First-principles data

At the r2SCAN+U, quasi-harmonic to first order level, Na4CuO3 (Cc) shows a directionally averaged coefficient of linear thermal expansion αL at 300 K from r2SCAN+U of 16.1 ×10⁻⁶ K⁻¹, a mean αL (r²SCAN+U, 300–1000 K) of 18.2 ×10⁻⁶ K⁻¹, a Grüneisen γ (r²SCAN+U, 300 K) of 0.98 and a r2SCAN+U thermal pressure coefficient at 300 K of 2.42 MPa/K. At the r2SCAN+U, quasi-harmonic to first order level, Mg2NiO3 (C2/m) shows a directionally averaged coefficient of linear thermal expansion αL at 300 K from r2SCAN+U of 10.4 ×10⁻⁶ K⁻¹, a mean αL (r²SCAN+U, 300–1000 K) of 12.5 ×10⁻⁶ K⁻¹, a Grüneisen γ (r²SCAN+U, 300 K) of 1.61 and a r2SCAN+U thermal pressure coefficient at 300 K of 5.45 MPa/K. At the r2SCAN+U, quasi-harmonic to first order level, ZnNi4O5 (C2/m) shows a directionally averaged coefficient of linear thermal expansion αL at 300 K from r2SCAN+U of 10.2 ×10⁻⁶ K⁻¹, a mean αL (r²SCAN+U, 300–1000 K) of 11.7 ×10⁻⁶ K⁻¹, a Grüneisen γ (r²SCAN+U, 300 K) of 1.69 and a r2SCAN+U thermal pressure coefficient at 300 K of 6.17 MPa/K. At the r2SCAN+U+rVV10, quasi-harmonic to first order level, KMnBr3 (Pnma) shows a directionally averaged coefficient of linear thermal expansion αL at 300 K from r2SCAN+U of 29.4 ×10⁻⁶ K⁻¹, a Grüneisen γ (r²SCAN+U, 300 K) of 1.46 and a r2SCAN+U thermal pressure coefficient at 300 K of 2.08 MPa/K. At the r2SCAN+U, quasi-harmonic to first order level, NiVF6 (R-3) shows a directionally averaged coefficient of linear thermal expansion αL at 300 K from r2SCAN+U of 22.1 ×10⁻⁶ K⁻¹, a Grüneisen γ (r²SCAN+U, 300 K) of 0.58, a r2SCAN+U thermal pressure coefficient at 300 K of 1.62 MPa/K, a thermal expansion coefficient along the a axis at 300 K (r2SCAN+U) of 39.0 ×10⁻⁶ K⁻¹, an αb at 300 K from r2SCAN+U of 32.3 ×10⁻⁶ K⁻¹ and a coefficient of linear thermal expansion (CLTE) in the c direction at 300 K from r2SCAN with a Hubbard U correction of 12.7 ×10⁻⁶ K⁻¹. At the r2SCAN+U, quasi-harmonic to first order level, Na2O (Fm-3m) shows a directionally averaged coefficient of linear thermal expansion αL at 300 K from r2SCAN+U of 26.0 ×10⁻⁶ K⁻¹, a Grüneisen γ (r²SCAN+U, 300 K) of 1.49 and a r2SCAN+U thermal pressure coefficient at 300 K of 3.90 MPa/K. According to r2SCAN+U, quasi-harmonic to first order, BaMn2O4 (Pbcn) has a directionally averaged coefficient of linear thermal expansion αL at 300 K from r2SCAN+U of 11.2 ×10⁻⁶ K⁻¹, a mean αL (r²SCAN+U, 300–1000 K) of 12.4 ×10⁻⁶ K⁻¹, a Grüneisen γ (r²SCAN+U, 300 K) of 1.26 and a r2SCAN+U thermal pressure coefficient at 300 K of 2.88 MPa/K. At the r2SCAN+U, quasi-harmonic to first order level, braunite (Mn7SiO12) shows a directionally averaged coefficient of linear thermal expansion αL at 300 K from r2SCAN+U of 7.7 ×10⁻⁶ K⁻¹, a mean αL (r²SCAN+U, 300–1000 K) of 9.2 ×10⁻⁶ K⁻¹, a Grüneisen γ (r²SCAN+U, 300 K) of 1.41 and a r2SCAN+U thermal pressure coefficient at 300 K of 4.10 MPa/K.